Calculations on the (100) surface plane of tetragonal indium aluminum arsenide (InAl₂As₃) (space group I4̄m2) (film 6.1 angstroms in thickness) with revPBE yield a calculated minimum direct band gap of 0.665 eV.
Calculations on a film, in (110) orientation, of gallium monoarsenide (approximately 10 Å thick) with HSE06@PBE yield a calculated minimum direct band gap of 1.504 eV.
Measurements on bulk SiC (cubic, F-43m) find a smallest direct gap of 6.0 eV (300 K). Calculations on the (110) surface plane of 3C-carborundum (13.9 Å film with H-terminated surfaces) with HSE06@PBE yield a calculated minimum direct band gap of 2.697 eV.
Calculations on the (112̄0) surface plane of trigonal indium gallium aluminum arsenide (InGaAlAs₃) (space group P3m1) (film 8.3 angstroms in thickness) with r²SCAN yield a calculated minimum direct band gap of 1.651 eV.